DFT results

MoN4Ru2Ti (P3m1) by HSE → energy of formation -0.10 eV per atom